| Compound | Space group | Case | Functional | Remark | Ionization potential (IP) [eV] |
|---|---|---|---|---|---|
| WMoS2Se2 | Cm | two-dimensional structure, thickness 1 layer | PBE | - | 5.43 |
| ordered MoTe0.5S1.5 | - | two-dimensional structure | PBEsol | - | 5.40 |
| Bi3SbS3Te3 | - | sheet | r2SCAN | doubtful | 5.88 |
| (11-20)-oriented ZnInAlO4 surface | R3m | 6.6 Å thick film | PBE | - | 6.23 |